We ran BEEF-vdW on MgY<sub>3</sub>Sc<sub>3</sub>Se<sub>8</sub> in R-3m and found that its density of states within about 0.4 eV of the Fermi level is 0.331 states/eV per atom.
We ran HSE06 on a neutral magnesium vacancy (next to 6 Mg and 6 Sc) in Mg<sub>5</sub>Sc<sub>4</sub> in I4/mmm (supercell of 27 atoms) (remark: doubtful: the average over energy may be far from the value at the Fermi level itself, and can even change the other way) and found that its density of states within about 0.4 eV of the Fermi level is 0.700 states/eV per atom.
When a silver dopant on a gold site in BaMgAu<sub>2</sub>Ga in I-4m2 (1 in every 10 substituted) is calculated with r²SCAN+SOC, the density of states within about 0.4 eV of the Fermi level is 0.502 states/eV per atom.
When a cobalt dopant on a nickel site (6-fold site) in Ni<sub>2</sub>AgAl<sub>3</sub> in P3m1 (1 in every 8 substituted) is calculated with optB88-vdW, the density of states within about 0.4 eV of the Fermi level is 0.528 states/eV per atom.
When MgY<sub>2</sub>S<sub>3</sub> in P-3m1 is calculated with PBEsol (remark: doubtful), the density of states within about 0.4 eV of the Fermi level is 0.244 states/eV per atom.
When a lead dopant on a ruthenium site in B2 TiRu in Pm-3m (6.25% Pb substitution) is calculated with PBEsol, the density of states within about 0.4 eV of the Fermi level is 0.432 states/eV per atom.
When neutral antisite zinc on the selenium sublattice (site 3 of 3) in Y<sub>6</sub>ZnSe<sub>5</sub> in C2/m (supercell of 36 atoms) is calculated with HSE12s, the density of states within about 0.4 eV of the Fermi level is 0.327 states/eV per atom.
We ran optPBE-vdW on a ruthenium dopant on a cobalt site in Nb<sub>2</sub>CoNi<sub>3</sub> in P6<sub>3</sub>/mmc (1 in every 6 substituted) and found that its density of states within about 0.4 eV of the Fermi level is 1.424 states/eV per atom, its spin polarisation near the Fermi level is 0.07 % and its largest spin moment on one atom is 0.698 μB.
We ran r²SCAN+rVV10 on Fe<sub>13</sub>Ga<sub>3</sub> in Amm2 and found that its density of states within about 0.4 eV of the Fermi level is 0.513 states/eV per atom, its spin polarisation near the Fermi level is -37.61 % and its largest spin moment on one atom is 2.797 μB.
We ran PBEsol on a cadmium dopant on a silicon site in full-Heusler MnFe<sub>2</sub>Si (1 in every 8 substituted) and found that its density of states within about 0.4 eV of the Fermi level is 0.795 states/eV per atom, its spin polarisation near the Fermi level is 76.91 %, its net spin moment of the cell is 22.03 μB and its largest spin moment on one atom is 2.493 μB.
We ran r²SCAN+SOC on a lutetium dopant on an yttrium site (next to 1 As, 2 P and 3 Te) in Y<sub>8</sub>AsP<sub>3</sub>Te<sub>4</sub> in R-3m (1 in every 16 substituted) and found that its density of states within about 0.4 eV of the Fermi level is 0.346 states/eV per atom.
When Sc<sub>2</sub>AuAg<sub>3</sub> in P4mm is calculated with HSE06, the density of states within about 0.4 eV of the Fermi level is 0.312 states/eV per atom.